Ba3ZrRu2O9 (space group P6_3/mmc, No. 194) / DFT (r2SCAN) / worst-axis resistivity scaling figure of merit ρ_0 × λ 157 ×10⁻¹⁶ Ω m² / transport spin polarization P_t -95 %
Mn6CoRu (space group Cmmm, No. 65) / DFT (r2SCAN) / worst-axis resistivity scaling figure of merit ρ_0 × λ 24.8 ×10⁻¹⁶ Ω m² / transport spin polarization P_t 20 %
Y4SnSb2 (space group I-42d, No. 122) / r²SCAN+rVV10 / worst-axis resistivity scaling figure of merit ρ_0 × λ 46.4 ×10⁻¹⁶ Ω m² / transport spin polarization P_t 97 %
Sc4Ru3Al (space group P4/mmm, No. 123) / DFT (r2SCAN) / worst-axis resistivity scaling figure of merit ρ_0 × λ 12.4 ×10⁻¹⁶ Ω m²
Mg8Ir (space group I4/mmm, No. 139) / DFT (r2SCAN) / worst-axis resistivity scaling figure of merit ρ_0 × λ 15.3 ×10⁻¹⁶ Ω m²
BiSn5Te4 (space group I4/mmm, No. 139) / r²SCAN+rVV10 / worst-axis resistivity scaling figure of merit ρ_0 × λ 55.6 ×10⁻¹⁶ Ω m²
La4CSeS2 (space group P2/m) / r²SCAN+rVV10 / worst-axis resistivity scaling figure of merit ρ_0 × λ 33.5 ×10⁻¹⁶ Ω m²
Mg6InBi (space group P4/mmm, No. 123) / DFT (r2SCAN) / worst-axis resistivity scaling figure of merit ρ_0 × λ 12.7 ×10⁻¹⁶ Ω m²
Ta3Fe5B2 (space group P4/mbm, No. 127) / DFT (r2SCAN) / worst-axis resistivity scaling figure of merit ρ_0 × λ 68.6 ×10⁻¹⁶ Ω m² / transport spin polarization P_t 18 %
LaPt3Al6 (space group P2_1/m, No. 11) / DFT (r2SCAN) / worst-axis resistivity scaling figure of merit ρ_0 × λ 52.3 ×10⁻¹⁶ Ω m²
Pt3Sn2Ge2 (space group C2/m) / DFT (r2SCAN) / worst-axis resistivity scaling figure of merit ρ_0 × λ 20.6 ×10⁻¹⁶ Ω m²
LuCr4Al8 (space group I4/mmm, No. 139) / DFT (r2SCAN) / worst-axis resistivity scaling figure of merit ρ_0 × λ 61.4 ×10⁻¹⁶ Ω m²